DFT results

At the r²SCAN+SOC level, indium at the germanium position (InGe) (site 1 of 6) in SnGe15 (space group P-42m) (with 6.67% indium) shows a DOS within ~0.4 eV of E_F of 0.145 states/eV per atom.